With rev-vdW-DF2, we obtain for Hf(CH3NCH2)(N(CH3)2) adsorbed on Si-terminated HfSi(210) (axes b < c < a) a minimum bond length from adsorbed-species hafnium to surface silicon of 2.58 angstrom, a shortest adsorbate-surface Hf-Hf bond length of 3.18 angstrom, a minimum bond length from adsorbed-species nitrogen to surface hafnium of 2.23 angstrom, a largest Hf-C bond length inside the adsorbate of 2.68 angstrom, a largest Hf-N bond length inside the adsorbate of 2.23 angstrom and a d(C–N) in the adsorbate of 1.47 angstrom.